Formula & Symmetry & Case & Method & Remark & Result \\
\hline
monoclinic zirconium dioxide & - & F–N defect pair (F_O–N_O), charge -1, spin 1/2, on the O site with 4 Zr at a mean 2.21 Å and the O site with 3 Zr at a mean 2.09 Å, about C1 symmetry, nucleus: Zr with 7 O at 2.05 to 2.30 Å, 3.3 Å from the atom with the most spin & r2SCAN on HSE06 geometries & - & site spin magnetisation (Voronoi-cell integration) 0.066 electrons \\
WO3 (amorphous) & - & reaction W-O + H2O → W-OH + H-O of one molecule with one W-O bond, at a typical W–O–W linkage of 121°, breaking bond 1.94 Å, target W bonded to 6 O, leaving O to 2 W & r2SCAN+rVV10 & this method missed its lab check on reaction energies; a learned potential made the glass; other bonds change too; its cells are open ones, with large voids; the search is unsure in glasses with a metal & reaction energy ΔE referenced to the isolated molecule and the bare glass, negative if favorable 0.23 eV \\
interfacial O-vacancy–2H complex at the Al2O3/GaAs(001) interface with As termination & - & 1.8 Å deep in a-Al2O3 from interface 1 (top As-terminated (001) surface of GaAs) & r2SCAN & one site in one model; a metastable level in HSE06; the passivant doesn't stay bonded at the defect; its depth differs with its charge; the same calculation in HSE06 missed its lab check & trap energy E_T − E_V for the +2/+1 transition, with respect to the GaAs valence band 0.34 eV \\
ordered Hf0.5Zr0.5O2 & Pc & La–H defect pair (La_Zr–H_i), polar orthorhombic phase, Hf and Zr in alternate (001) planes, charge +1, spin 1/2, about C1 symmetry, nucleus: O with 1 O at 2.07 Å, 2 Hf at 2.19 to 2.34 Å and 2 Zr at 2.22 to 2.26 Å, 2.07 Å from the atom with the most spin & DD-PBE0 on HSE06 geometries & a lower, rearranged state exists & isotropic ¹⁷O HFCC -69.3 MHz; A_dip(¹⁷O) (A∥ = A_iso + 2A_dip) -65.7 MHz; ¹⁷O C_Q -6.44 MHz; site spin magnetisation (Voronoi-cell integration) 0.402 electrons \\
gas-phase proton-transfer reaction IrHF5 + H2 → IrH2F4 + HF & - & - & PBE0-D3(BJ)//ωB97X-D3(BJ) & the same calculation in ωB97M-V missed its lab check on transition metals' reaction enthalpies; a species has a lower, rearranged form; strong spin-orbit coupling is left out & ΔH_rxn at 298 K -143.5 kJ mol⁻¹ \\
the aqueous cleavage of the Ti-O bond of Ti(OH)3-OTi(OH)3 (a cluster model of TiO2) by F⁻ & - & 1 further explicit water, etchant at 1 mol/L, a path on which the metal first binds the new group & ωB97M-V/SMD//B3LYP-D4 & this method missed its lab check; the metal has fewer neighbors than in many solids, so may react far more easily than its film; the metal may hold too few waters; with so few waters the barrier may be far off; ωB97M-V's barriers on metals are below measured ones; forms with a further bridge, which can be much lower, were left out & gas-phase electronic energy term in the Gibbs free energy barrier ΔG‡ at 25 °C 48.6 kJ mol⁻¹; implicit-solvent correction to the activation free energy at 25 °C -5.2 kJ mol⁻¹; zero-point energy contribution to the Gibbs free energy of activation at 25 °C -4.8 kJ mol⁻¹; thermal enthalpy term ΔH‡_therm of the Gibbs energy of activation at 25 °C -2.4 kJ mol⁻¹; contribution of the entropy of activation to ΔG‡ at 25 °C (−TΔS‡) 5.6 kJ mol⁻¹ \\
bond-breaking step HCOOH* → HCO* + OH* on Ru(0001) with a pre-adsorbed (Cp) layer of 1.3 nm⁻² & - & periodic surface cell of 1.59 square nanometres & harmonic transition-state theory on rev-vdW-DF2 & this method missed its lab check on clean surfaces' barriers; an adsorbed state may be short-lived & log10 of the reverse rate constant in s⁻¹ at 300 °C, per site at unit coverages 5.5 \\
zincblende indium(III) phosphide & F-43m & W-on-In substitution (W_In), net spin moment: 2 μB for charge +1, 1 μB for charge 0 & DD-r2SCAN & - & (+1/0) thermodynamic transition level above the valence band edge 1.26 eV; donor ionization energy (+1/0) 0.22 eV \\
the aqueous oxidation of the Si-Sb bond of SiH2(OH)-SbH2 (a cluster model of antimony-doped silicon) by H2SO5 & - & 3 further explicit waters, etchant at 1 mol/L, its parts already together, an alternative to the lowest path found, multistep oxidation & PBE0-D3(BJ)/SMD//B3LYP-D4 & this method missed its lab check & activation free energy at 25 °C (largest rise from the reactants or any earlier minimum) 56.4 kJ mol⁻¹ \\
anatase (titania) & - & N-on-O substitution (N_O), net spin moment: 0 μB for charge +7, 1 μB for charge +6 & DD-r2SCAN & it has rearranged away from the named sites; the same atoms are lower as another defect; one charge is never the lowest (negative U); an unsure charge correction & (+7/+6) thermodynamic transition level above the valence band edge 1.95 eV; (+7/+6) thermodynamic transition level below the conduction band edge 2.02 eV \\
gaseous SiCl3(NCO) & - & name: trichloro(isocyanato)silane & binary-encounter-Bethe (BEB) theory on G0W0 levels//ωB97X-D3(BJ) & not checked against measurements & electron-impact total ionization cross section (TICS) at 100 eV 16.0 Å²; electron-impact total ionization cross section (TICS) at 200 eV 12.8 Å²; electron-impact total ionization cross section (TICS) at 500 eV 7.50 Å²; electron-impact total ionization cross section (TICS) at 1000 eV 4.54 Å² \\
a-InGaZnO (In:Ga:Zn = 3:1:1) & - & In atom (bonded to 6 O; 3.77 Å from the defect) at an O vacancy (charge 0; the missing O was bonded to 4 In; nearest metals In at 1.8 Å, In at 2.1 Å, In at 2.4 Å, In at 2.6 Å and In at 3.8 Å) & HSE06 on r2SCAN geometries & such values missed their lab check, which had only other elements; a learned potential made the glass; the sign means little, as η is near 1 & ¹¹⁵In NMR quadrupolar coupling parameter C_Q -164 MHz \\
ScAl & Pm-3m & Sb migration by the vacancy mechanism, on Sc's site, paired with a vacancy of Sc & optB86b-vdW on r2SCAN geometries & the same calculation in r2SCAN missed its lab check; the whole cell distorts, so it may depend on the cell's size; may not be converged with the cell's size; an upper bound & activation energy of diffusion at a fixed vacancy concentration 0.54 eV \\
amorphous SiO2 of ordinary density, built by bond switching & - & one HCl molecule, at one cell's bottleneck, in a ring of 7 Si and 7 O atoms, centred 2.36 Å from the nearest atom of the undisturbed glass, closest contact H to O 1.47 Å & PBE0-D3(BJ) on r2SCAN+rVV10 geometries & not checked against measurements; the glass is a bond-switching model & activation energy for permeation, from the gas phase to the top of the easiest path through the glass 1.02 eV; activation energy for diffusion, from the most stable site to the top of the easiest path through the glass 1.39 eV \\
amorphous InZnO_x (In/Zn = 2/1) & - & O atom (bonded to 1 In and 2 Zn; to 1 In and 3 Zn without the defect; 3.58 Å from the defect) at interstitial H (charge +1; as a hydroxyl; nearest metals In at 2.6 Å, In at 2.7 Å, In at 3.0 Å, In at 3.1 Å and In at 3.1 Å) & HSE06 on r2SCAN geometries & such values missed their lab check; a learned potential made the glass; includes a lasting rearrangement of the glass & ¹⁷O NMR quadrupolar coupling parameter C_Q 3.45 MHz \\
hexagonal lanthana & P-3m1 & F–Hf defect pair (F_O–Hf_La), defect charge -1, S = 1/2, O position (6 × La, d_avg = 2.73 Å), ~C1 point symmetry & r2SCAN on HSE06 geometries & the cell is far too small for this state & total fluorine spin population 0.00 electrons; total hafnium spin population 0.00 electrons; total lanthanum spin population 0.57 electrons; total oxygen spin population 0.43 electrons \\
alpha-phase Al2O3 with a clean exposed (1-102) plane & - & ordered monolayer of the amine C12H27N (R-NH2 → RNH2*, R = dodecyl), packing density 4.11 molecules/nm², 1 per supercell & rev-vdW-DF2 & this kind of calculation missed its lab check & monolayer height, measured from the uncoated surface's highest atom to the molecules' highest atom with H omitted 12.2 Å \\
amorphous InGaO_x (In/Ga = 1/1) & - & O atom (bonded to 2 In and 2 Ga; to 2 In and 1 Ga without the defect; 3.97 Å from the defect) at an O vacancy holding one H (charge -1; as H on metal; the missing O was bonded to 1 In and 2 Ga; nearest metals Ga at 1.7 Å, In at 2.0 Å, Ga at 3.0 Å, Ga at 3.5 Å and Ga at 3.5 Å) & HSE06 on r2SCAN geometries & such values missed their lab check; a learned potential made the glass; it may ionize in a larger cell; metals trap two of the electrons, and in HSE06 such forms are almost never as stable as charge +1; includes a lasting rearrangement of the glass & ¹⁷O NMR quadrupolar coupling parameter C_Q 2.27 MHz \\
reaction CuI* → Cu* + I* on Al-terminated θ-CuAl2(001) precovered with 6.2 C2H5 per nm² & - & periodic surface cell of 1.46 square nanometres & RPBE//rev-vdW-DF2 & the surface itself rearranges; the layer rearranges into a lower form than its reference; an adsorbed atom has sunk below the surface; the layer has a lower arrangement that the search missed; the barrier may be too high, as the path starts above the reactants' lowest state; the saddle has no imaginary mode on a rigid slab & E_a,rev (from separately adsorbed products) 0.70 eV \\
LiF(100) & - & ligand transfer F* + Ga(NMe2)3 → NMe2* + GaF(NMe2)2, which hands NMe2 to a top Li atom (originally bonded to 5 F), in-plane supercell area: 1.18 nm2 & HSE06-D3(BJ)//r2SCAN+rVV10 & not checked against measurements; the product has a lower form & reaction energy from the separated reactants to the separated products 2.97 eV \\
β-Si3N4(0001) (NH2: 6.0 nm⁻², NH: 6.0 nm⁻²) & - & band of the Si-N stretch of NH2 bonded to Si (one mode per cell) at the reacting site before the step N-Hf(NH2)(NMe2)2* + NH3 → N-Hf(NH2)2(NMe2)* + HNMe2 (earlier: Hf(NMe2)4 binds at N-H and loses NMe2 as HNMe2, then NH3 replaces the grafted group's NMe2 with NH2, releasing HNMe2), slab model with a cell area of 1.5 nm² & r2SCAN+rVV10 & not checked against measurements & per-cell infrared absorption intensity for light polarized normal to the surface 9.8 km/mol \\
monoclinic hafnia & P21/c & W–H defect pair (W_Hf–H_i), charge 0, spin 1/2, about C1 symmetry, nucleus: Hf with 7 O at 2.04 to 2.25 Å, 3.31 Å from the atom with the most spin & HSE06 & - & site spin magnetisation (Voronoi-cell integration) 0.001 electrons; N_d↑ − N_d↓ in the atom's PAW sphere 0.001 electrons \\
Si on Ga's site with added H near the interface of Al2O3 on GaN(0001) & - & depth 3.5 Å in the GaN, Ga-polar (0001) face against Al2O3, interface 1 & HSE06 & one site in one model; not checked against measurements & E_b vs. free H atom (E_F = E_c of GaN, > 0 if bound) 1.24 eV \\
Ti5Si3 & P63/mcm & K migration by the vacancy mechanism, on Ti's site, paired with a vacancy of Ti & r2SCAN & - & magnetic moment of K at the transition state 0 μ_B; relaxation volume ΔV_rel at the transition state 15.9 Å3; minimum K-Ti distance at the transition state 2.64 Å; minimum K-Si distance at the transition state 2.74 Å \\
cubic diamond (carbon) & - & Mg–C defect pair (Mg_C–C_i), charge -1, spin 1/2, about Cs symmetry, nucleus: C with 4 C at 1.34 to 1.51 Å, part of the defect, 1.34 Å from the atom with the most spin & HSE06 & - & ¹³C isotropic hyperfine parameter a_iso -26.3 MHz; dipolar ¹³C hyperfine coupling constant T (A∥ = a_iso + 2T) -2.01 MHz; site spin magnetisation (Voronoi-cell integration) 0.001 electrons; atomic s spin population ρ_s (PAW sphere) -0.004 electrons; l = 1 component of the spin population in the atom's PAW sphere -0.014 electrons \\
N on O's site with added H near the interface of amorphous SiO2 on amorphous InGaZnO4 & - & 1.1 Å into the amorphous InGaZnO4 from interface 2 & TASK & one site in one model; shallow levels aren't counted; the passivant doesn't stay bonded at the defect; includes a wider rearrangement of the stack; a more oxidized form may be more stable; a charge that is stable in HSE06 wasn't tried in r2SCAN & most stable defect charge state with the Fermi energy at the amorphous InGaZnO4 valence-band edge 6 e; stable defect charge for the Fermi level at the bottom of the conduction band of amorphous InGaZnO4 0.00 e \\
SiBr3CH3_ad → SiBr3_ad + CH3_ad on ZrSi2(021) (Si-term., c < a < b) & - & - & rev-vdW-DF2 & not checked against measurements & surface reaction energy ΔE, each adsorbate in its own cell -1.18 eV \\
wurtzite zinc(II) oxide & - & Na–Na defect pair (Na_Zn–Na_Zn), charge -1, spin 1/2, about Cs symmetry, nucleus: Na with 4 O at 2.15 to 2.25 Å, part of the defect, 2.25 Å from the atom with the most spin & DD-PBE0 on HSE06 geometries & the isotropic part lacks core polarization & ²³Na isotropic hyperfine coupling constant -4.63 MHz; ²³Na dipolar hyperfine coupling T (A∥ = a_iso + 2T) 3.74 MHz \\
a-Ga2O3 & - & O atom (bonded to 3 Ga; 3.83 Å from the defect) at interstitial H (charge -1; as H on metal; nearest metals Ga at 1.6 Å, Ga at 1.8 Å, Ga at 3.3 Å, Ga at 3.3 Å and Ga at 3.4 Å) & r2SCAN & not checked against measurements; a learned potential made the glass; usually not the lowest form at this charge; without the cell's charged background, about 0.2 eV higher per unit of positive charge; with the core hole its sign may differ & O 1s binding energy shift in the initial-state approximation, relative to the O mean in the pristine film 0.36 eV; defect-induced initial-state shift in the O 1s binding energy of the same atom -0.11 eV \\
c-boron nitride & - & C–vacancy defect pair (C_N–V_B), charge 0, spin 1, about C3v symmetry, nucleus: C with 3 B at 1.56 Å, part of the defect, 2.78 Å from the atom with the most spin & HSE06 & - & ¹³C isotropic hyperfine parameter a_iso -1.43 MHz; dipolar ¹³C hyperfine coupling constant T (A∥ = a_iso + 2T) -4.17 MHz; site spin magnetisation (Voronoi-cell integration) -0.084 electrons; atomic s spin population ρ_s (PAW sphere) -0.002 electrons; l = 1 component of the spin population in the atom's PAW sphere -0.036 electrons \\
amorphous HfO2 on amorphous SiO2 & - & O atom (bonded to 1 H at 0.97 Å and 2 Hf at 2.13 to 2.23 Å; bonded to the added H; 2.2 Å into the amorphous HfO2 from the interface) at interstitial H (charge +1; 1.3 Å into the amorphous HfO2 from the interface) in a stack & PBEsol ΔSCF on HSE06 geometries & atoms' shifts narrowly missed their lab check; one small model of the interface; includes a wider rearrangement of the stack & ΔE_B(O 1s) relative to the same atom in the defect-free system 1.95 eV; initial-state O 1s binding energy shift relative to the same atom in the defect-free structure 1.05 eV; final-state contribution to the O 1s core-level shift relative to the same atom without the defect 0.90 eV \\
Si-terminated PtSi(011) with P at the transition state for inward diffusion & - & b < a < c convention, 1.3 P/nm², between the global surface minimum and the most stable site in the first 2.37 Å & rev-vdW-DF2 & the saddle leads to a state with a displaced host atom & vertical offset of P above the highest atoms of the clean substrate -1.92 Å; shortest d(P–Si) 2.24 Å; shortest d(P–Pt) 2.28 Å; partial charge on P from Bader analysis -0.69 e \\